DFT results

crystal	symmetry	system	method	remark	net magnetic moment [μB/atom]
CrRu₂Ga	Fm3̄m	-	r2SCAN meta-GGA	-	0.3
Fe₂Pd₃Zn	P4/mmm	-	HSEsol	-	1.2
Cr₃Si	Fm3̄m	under uniaxial strain of -1.6% in the [001] direction	r²SCAN+SOC	doubtful	0.5
η-Mn₃N₂	-	+1.5% (001) biaxial strain	GGA-PBEsol	-	0.0